We ran DFT-r2SCAN on zinc-blende beryllium telluride ([110], [001] shear strain component = +0.75%) and found that its nearest-neighbor distance averaged over all atoms is 2.447 Å, its min. Te–1NN distance is 2.447 Å and its longest Te–neighbour distance in the first coordination sphere is 2.457 Å.
When SrSn4Se5 (Immm) (-3% uniaxial strain along [010], other dimensions held) is calculated with DFT-r2SCAN, the nearest-neighbor distance averaged over all atoms is 2.948 Å, the min. Sr–1NN distance is 2.947 Å and the longest Sr–neighbour distance in the first coordination sphere is 3.107 Å.
When ordered In0.6Al0.4P0.6Sb0.4 (R3m, #160) (using the In3Al2As3Sb2 cell parameters) is calculated with DFT-r2SCAN, the nearest-neighbor distance averaged over all atoms is 2.587 Å and the average of the 4 shortest interatomic distances from the P site is 2.601 Å.
When LiCdSeI (R3m, #160) (using the LiHgSeI cell parameters) is calculated with DFT-r2SCAN, the nearest-neighbor distance averaged over all atoms is 2.616 Å and the average of the 3 shortest interatomic distances from the Cd site is 2.653 Å.
We ran DFT-r2SCAN on TiRu2 (Fd-3m, #227) (using the TiCo2 cell parameters) and found that its nearest-neighbor distance averaged over all atoms is 2.460 Å and its average of the 6 shortest interatomic distances from the Ru site is 2.326 Å.
We ran DFT-r2SCAN on ordered In2.5Ga0.5PBi2 (C2, #5) (using the In5GaAs2Bi4 cell parameters) and found that its nearest-neighbor distance averaged over all atoms is 2.668 Å and its average of the 4 shortest interatomic distances from the P site is 2.606 Å.
When Mo2Cu3Ni (P-6m2, #187) (using the Mo2Ru3Ni cell parameters) is calculated with DFT-PBEsol, the nearest-neighbor distance averaged over all atoms is 2.601 Å and the average of the 12 shortest interatomic distances from the Cu site is 2.682 Å.
When CdHfO3 (R-3) (on the lattice of MgHfO3) is calculated with DFT-r2SCAN, the nearest-neighbor distance averaged over all atoms is 2.002 Å and the average of the 6 shortest interatomic distances from the Cd site is 2.219 Å.
When ordered K0.75Rb0.25Br (Cmmm, #65) (using the K3RbCl4 cell parameters) is calculated with DFT-r2SCAN, the nearest-neighbor distance averaged over all atoms is 3.159 Å and the average of the 6 shortest interatomic distances from the Br site is 3.189 Å.
When LaAg4Zn2 (I4/mmm) (on the lattice of LaAg4Al2) is calculated with DFT-r2SCAN, the nearest-neighbor distance averaged over all atoms is 2.785 Å and the average of the 10 shortest interatomic distances from the Zn site is 2.855 Å.
We ran DFT-r2SCAN on AlBN2 (R3m) (+2.25% shear strain between [1-100] and [0001]) and found that its nearest-neighbor distance averaged over all atoms is 1.650 Å, its min. N–1NN distance is 1.519 Å and its longest N–neighbour distance in the first coordination sphere is 1.875 Å.
We ran DFT-r2SCAN on ordered Ba0.5Sr0.5SO3 (R-3, #148) (using the BaSrSe2O6 cell parameters) and found that its nearest-neighbor distance averaged over all atoms is 1.781 Å and its average of the 3 shortest interatomic distances from the S site is 1.539 Å.
We ran DFT-PBEsol on CdH4O2BrCl (Cm, #8) (using the MgH4O2BrCl cell parameters) and found that its nearest-neighbor distance averaged over all atoms is 1.380 Å and its average of the 2 shortest interatomic distances from the Cd site is 2.237 Å.
We ran DFT-r2SCAN on InS (indium monosulfide) (Pnnm, #58) ((001) biaxial strain, ε∥ = +1.6%, ε⊥ = 0) and found that its nearest-neighbor distance averaged over all atoms is 2.543 Å, its min. S–1NN distance is 2.543 Å and its longest S–neighbour distance in the first coordination sphere is 2.558 Å.
We ran DFT-r2SCAN on Pt3Sn (P63/mmc) (on the lattice of Ni3Sn) and found that its nearest-neighbor distance averaged over all atoms is 2.591 Å and its average of the 12 shortest interatomic distances from the Pt site is 2.607 Å.
When NaTlS (P4/nmm, #129) (using the AgTlS cell parameters) is calculated with r²SCAN+rVV10, the nearest-neighbor distance averaged over all atoms is 2.860 Å and the average of the 8 shortest interatomic distances from the Na site is 2.818 Å.